formula  symmetry  case  method  remark  result
tetragonal CaPt2AlSi  P4/nmm  -  DFT (PBEsol)  -  lowest optical phonon frequency at Γ (imaginary shown as negative) 57.64 cm^-1
orthorhombic Sr3LaRuZnO8  Amm2  +1.6% biaxial strain parallel to (100)  DFT (PBEsol)  -  maximum atom-resolved spin moment 1.405 μ_B; E(ε) − E(0) 4.161 meV atom⁻¹; average in-plane stress (tensile positive) 3.159 GPa
KGaTe2  I-42d  -  hybrid DFT (HSE06)  -  computed band gap Eg 2.12 eV
tetragonal Hf4Fe2IrRh  P4/mmm  -  N12  -  electronic density of states near the Fermi level (within about 0.2 eV) 0.628 states/eV per atom; spin polarization near the Fermi level 34.18 %; maximum atom-resolved spin moment 1.123 μ_B
orthorhombic plutonium disilicide (PuSi2)  Cmmm  -  hybrid DFT (HSE06)  doubtful: the cell isn't fully relaxed  electronic density of states near the Fermi level (within about 0.4 eV) 0.434 states/eV per atom; maximum atom-resolved spin moment 4.923 μ_B
La4RhAg3  Pmm2  -2.25% biaxial strain in the (100) plane  mBEEF  -  electronic density of states near the Fermi level (within about 0.2 eV) 0.815 states/eV per atom
tetragonal NbPt2Al5  I4/mmm  -  hybrid DFT (HSE06)  -  electronic density of states near the Fermi level (within about 0.2 eV) 0.360 states/eV per atom; Voigt–Reuss–Hill shear modulus 70.18 GPa; Hill Young's modulus EH 181.0 GPa; C11 229.2 GPa; C12 76.41 GPa; C13 111.0 GPa
orthorhombic TiNb5Ga2C2  Amm2  in the Zr5TiGa2C2 lattice  DFT (r2SCAN)  -  average distance from each atom to its closest neighbor 2.358 Å; Nb-site bond length averaged over the 2 nearest neighbours 2.239 Å
tetragonal InGa2  I4/mmm  in the InSn2 lattice  hybrid DFT (HSE06)  doubtful: it relaxed to a cell whose proportions differ from the given one's by over 8%  electronic density of states near the Fermi level (within about 0.2 eV) 0.445 states/eV per atom; average electron speed at the Fermi level 8.650 10⁵ m/s; C11 14.77 GPa; C12 3.45 GPa; C13 3.78 GPa; C33 9.43 GPa
orthorhombic trifluoromethyl iodide (CIF3)  Cmc21  +0.75% biaxial strain parallel to (010)  HSE06+D3  -  maximum first-shell C–neighbour separation r_max 1.335 Å; strain along the (010) plane normal -0.409 %
monoclinic Ag2Au6GaSb  C2  -  hybrid DFT (HSE06)  -  formation enthalpy -0.03 eV per atom
PbO2  I4/m  -  DFT (PBEsol)  -  me* 0.30 m₀
orthorhombic CaRhInSn  Cmc21  P = 2 GPa  PET-MAD-S 1.6 (machine-learned potential)  -  bulk elastic modulus 80 GPa
monoclinic C4H9PO4S  Pc  -  rVV10  doubtful: the cell isn't fully relaxed  volume 10.8 Å³/atom
IrCo4  C2/m  -  PET-OMat-S (machine-learned potential)  -  bulk elastic modulus 170 GPa
orthorhombic MgIr2Sn2  Pmmn  -  DFT (PBEsol)  -  lowest optical phonon frequency at Γ (imaginary shown as negative) 63.66 cm^-1
orthorhombic ZrRhGa  Pnma  -  vdW-DF-C09  -  electronic density of states near the Fermi level (within about 0.4 eV) 0.637 states/eV per atom; total-energy difference E − E_P-62m 51.95 meV atom⁻¹
SrMgCoGa2  P4/mmm  no spin  DFT (PBEsol)  -  volume 20.2 Å³/atom
trigonal ZrNb2SiC4  P3m1  -  HSE12s  -  electronic density of states near the Fermi level (within about 0.2 eV) 0.134 states/eV per atom
orthorhombic Ba3SiAlSn2  Imm2  -  r2SCAN+D3(BJ)-ATM+SOC  -  volume 34.1 Å³/atom
orthorhombic Y3Ni4As4  Immm  -  optB88-vdW  -  electronic density of states near the Fermi level (within about 0.4 eV) 0.543 states/eV per atom
orthorhombic La3Pd2Ge2  Immm  -  r2SCAN+rVV10  -  formation enthalpy -0.92 eV per atom
orthorhombic In2Te  Cmcm  -  DFT (PBEsol)  -  electronic density of states near the Fermi level (within about 0.2 eV) 0.412 states/eV per atom
V5Pd  C2/m  -  DFT (PBEsol)  -  Debye temperature derived from elastic moduli 436.8 K